First-principles data

compound & case & theory & remark & shortest bond from adsorbate N to surface Ta [Å] \\
\hline
N2O on bare θ-TaN(0001) with an Ta outermost layer & adsorbed as the whole molecule, 1.12 per square nanometre & vdW-DF2 & the surface is metastable, as it has a lower form; at best metastable, as a reacted form is lower in r2SCAN+rVV10 & 2.12 \\
pyridine adsorbed on the clean Ta(110) surface & adsorbed as the whole molecule, 0.81 per square nanometre & vdW-DF2 & - & 2.09 \\